First-principles data

monoclinic HfO2 with a fluorinated (001) face carrying bridging fluorine at an areal density of 7.6 nm⁻², surface O atom (bonded to 2 Hf, and to Mo of the adsorbate; 0.1 Å above the adsorbate-free surface's top heavy atom) beside reacted MoF6 (split into F5Mo (on Hf and O) and F (on Hf)), at a coverage of 0.95/nm²; r2SCAN on r2SCAN+rVV10 geometries (remark: one of several forms of this termination; the surface is metastable, as it has a lower form; other products may be lower); net Bader charge of the oxygen atom in the ground state: -1.07 e; final-state Bader charge of O, including the core-hole charge: -0.70 e
monoclinic ZrO2 [P21/c], Hf on Zr's site next to interstitial F, charge -1, atom: O with 2 Zr at 2.07 Å, 1 Hf at 2.13 Å and 1 F at 2.45 Å, 2.1 Å from the defect; DFT (r2SCAN); net Bader charge on O in the ground state: -1.28 e; change in O Bader charge relative to the perfect crystal: 0.02 e
bare α-Al2O3(0001), surface O atom (bonded to H and 3 Al; 0.1 Å below the adsorbate-free surface's top heavy atom) beside the adsorbed product of the step H2 → H* + H* (H2 dissociates at a bond to H), coverage 0.73 per nm²; r2SCAN on r2SCAN+rVV10 geometries (remark: the product may have lower forms); net Bader charge of the oxygen atom in the ground state: -1.54 e; final-state Bader charge of O, including the core-hole charge: -0.94 e
OH-terminated α-cristobalite SiO2(101) bearing 4.9 single Si–OH groups per square nanometer, surface O atom (bonded to H and Si, and to Cr of the adsorbate; donating an H bond to O; 0.3 Å below the adsorbate-free surface's top heavy atom) beside the adsorbed product of the step Cr(CO)6 → Cr(CO)5* + CO, at a coverage of 0.61/nm²; r2SCAN on r2SCAN+rVV10 geometries (remark: the product may have lower forms); net Bader charge of the oxygen atom in the ground state: -1.48 e; final-state Bader charge of O, including the core-hole charge: -0.92 e
hydroxylated hexagonal La2O3(0001), with 10.0 OH per nm², surface O atom (bonded to H and 3 La, and to Zr of the adsorbate; donating an H bond to N; 0.1 Å below the adsorbate-free surface's top heavy atom) beside the adsorbed product of the step O-H* + Zr(NMe2)4 → O-Zr(NMe2)3* + HNMe2, coverage 0.83 per nm²; r2SCAN on r2SCAN+rVV10 geometries (remark: one of several forms of this termination; the surface is metastable, as it has a lower form; the product may have lower forms); net Bader charge of the oxygen atom in the ground state: -1.41 e